Simulation summary

Formula, Symmetry, System, Functional, Remark, Result
CdSb₂, "Pna2₁, #33", temperature: 300, DFT-r2SCAN, -, "highest principal lattice thermal conductivity (LTC) at 300 K from an r2SCAN phonon BTE calculation 3.54 W/(m K); isotopically pure average lattice thermal conductivity at 300 K (r2SCAN, BTE) 3.26 W/(m K); r2SCAN BTE 4ph share of heat-carrying phonon scattering at T = 300 K 13.9 %; r2SCAN BTE mean free path Λ_50 at 50% thermal conductivity accumulation at 300 K 174.6 nm; κ_lat along the a axis at 300 K from the phonon Boltzmann equation in r2SCAN 3.00 W/(m K); lattice thermal conductivity along the b axis at 300 K (BTE, r2SCAN) 3.18 W/(m K)"
Tl₂LuSc₅Te₁₀, "C2/m, #12", (201) face, DFT-r2SCAN, may be polar, γ_surf 0.33 J m-2
SiP, I4/m, -, DFT-r2SCAN, -, TDDFT reflectance at 58.4 nm 7.4 %; TDDFT reflectance at 30.4 nm 0.19 %; absorption length at 58.4 nm (TDDFT) 47.1 nm; absorption length at 30.4 nm (TDDFT) 287.6 nm
RePt₂, "P-3m1, #164", -, DFT (LDA), -, bulk modulus B 338 GPa
Pa₃Ge, "Pm-3m, #221", -, DFT-PBEsol, -, shear modulus G 54 GPa; E-modulus 140 GPa
scheelite-type hafnium germanate, -, -, "r²SCAN, quasi-harmonic to first order", -, "mean linear thermal expansion coefficient at 300 K from r2SCAN 4.7 ppm/°C; r2SCAN average linear TEC in the range 300–1000 K 6.0 ppm/°C; Grüneisen γ (300 K, r²SCAN) 1.13; (∂P/∂T)_V at 300 K (r2SCAN) 3.24 MPa/K"
CdGe₂Se₂, "P-3m1, #164", -, DFT-HSE06, -, atomic volume 25.1 A^3/atom
HgSnAs₂, "I-42d, #122", -, r²SCAN with spin-orbit coupling, -, r2SCAN+SOC band gap 0.03 eV